Simulation summary

When the etch step *OH + *OH → *O + H2O(g) (H2O forming from OH and a neighbouring OH; once the site has reacted with 2 HF) on clean m-ZrO2 (001) surface (1.07 nm² surface cell) is calculated with rev-vdW-DF2//r2SCAN+rVV10 (remark: not checked against measurements; a better way to the gas may need less; the surface is metastable, as it has a lower form), the desorption energy of the gaseous product is 1.23 eV. When the etch step (*N)2(*NH)SiF + HF(g) + HF(g) → (*N)(*NH)SiF2 + *NH + HF(g) (HF breaking the Si-N back bond (to *N), with a second HF as the proton's relay) on β-Si3N4(0001) terminated with 6.0 NH2/nm² and 6.0 NH/nm² (1.50 nm² surface cell) is calculated with HSE06-D3(BJ)//r2SCAN+rVV10 (remark: not checked against measurements; a better way to the gas may need less), the desorption energy of the gaseous product is 0.32 eV. When the etch step *PH2 + *PH → *P + PH3(g) (PH3 forming from PH2 and a neighbouring PH; once the site has reacted with 3 HF) on clean GaP(110) surface (1.25 nm² surface cell) is calculated with HSE06-D3(BJ)//r2SCAN+rVV10 (remark: not checked against measurements; a better way to the gas may need less; the product's form varies between like surfaces), the desorption energy of the gaseous product is 1.50 eV. We ran r2SCAN+rVV10 on the reaction O-H* + Sb(NMe2)3 → O-Sb(NMe2)2* + HNMe2 (first ligand exchange) on (0001)-oriented α-Al2O3 with a hydroxylated surface, 15.3 bridge-bonded OH per nm² (1.37 nm² surface cell) (remark: not checked against measurements; includes a rearrangement after desorption) and found that its desorption energy of the gaseous product is -0.39 eV. We ran HSE06-D3(BJ)//r2SCAN+rVV10 on the etch step (*Si)(*SiH)2Si• + Cl2(g) → (*Si)(*SiH)2SiCl + Cl(g) (the dangling bond taking Cl from Cl2) on H-terminated Si(110) (one H per surface Si atom) (1.25 nm² surface cell) (remark: not checked against measurements; other bonds change too) and found that its desorption energy of the gaseous product is 1.70 eV. When the etch step *WO + *Cl → WOCl(g) (the W is an adatom, and takes Cl from the terrace) on W(110) with 0.9 Cl/nm² on the terrace (1.13 nm² surface cell) is calculated with rev-vdW-DF2//r2SCAN+rVV10 (remark: not checked against measurements; the open-shell product is less sure), the desorption energy of the gaseous product is 6.63 eV. When the etch step (*Ge)GeF3 + HCl(g) → *GeH + GeClF3(g) (HCl breaking the last Ge-Ge back bond; once the site has reacted with 2 F2) on Ge(111) with one F on each top Ge atom (1.25 nm² surface cell) is calculated with RPBE//r2SCAN+rVV10 (remark: not checked against measurements; a better way to the gas may need less; an adsorbed atom starts beneath the surface; other bonds change too), the desorption energy of the gaseous product is -0.23 eV. We ran RPBE//r2SCAN+rVV10 on the reaction O-Co(C5H5)* + H2S → O-Co(SH)* + CpH (co-reactant's ligand exchange; following O-H* + CoCp2 → O-Co(C5H5)* + CpH; the grafted Co is bonded to one O and one OH of the surface) on α-cristobalite SiO2(101) with 4.9 single silanols per nm² (1.63 nm² cell) (remark: not checked against measurements; the reference surface isn't in its lowest form) and found that its desorption energy of the gaseous product is 0.56 eV. We ran RPBE//r2SCAN+rVV10 on the reaction AsH3(g) + Cl* → AsH2* + HCl(g) (exchange with a surface group; the molecule's H atom bonds to the surface group's Cl atom, and the rest of the molecule stays on the surface) at a surface Ga atom on otherwise clean GaAs(001)–c(4 × 4)-α (adjacent As capped with H, central dimer of the block, 1.28 nm² supercell) (remark: not checked against measurements; includes a rearrangement after desorption) and found that its desorption energy of the gaseous product is -0.59 eV. We ran HSE06-D3(BJ)//r2SCAN+rVV10 on the etch step (*C)3Si• + Br2(g) → (*C)3SiBr + Br(g) (the dangling bond taking Br from Br2) on 4H-SiC(0001) surface with each topmost Si atom terminated by one H atom (0.98 nm² surface cell) (remark: not checked against measurements; on the hexagonally stacked one of this polytype's two terraces) and found that its desorption energy of the gaseous product is 0.35 eV. When the etch step (*Ge)2(*SiH)Ge• + Cl2(g) → (*Ge)2(*SiH)GeCl + Cl(g) (the dangling bond taking Cl from Cl2) on H-covered Si0.5Ge0.5(100) surface (2×1, 1 H on each dimer atom) (1.22 nm² surface cell) is calculated with rev-vdW-DF2//r2SCAN+rVV10 (remark: not checked against measurements; one random arrangement of the alloy; other bonds change too), the desorption energy of the gaseous product is 1.79 eV. We ran r2SCAN+rVV10 on the ligand transfer F* + CCl4 → Cl* + CFCl3, which hands Cl to a top Al atom (originally bonded to 4 F and 2 O) on amorphous AlOF (1.39 nm² surface cell) (remark: not checked against measurements; includes a rearrangement after desorption; one site of one small amorphous model; the starting site has a lower form) and found that its desorption energy of the gaseous product is -0.43 eV.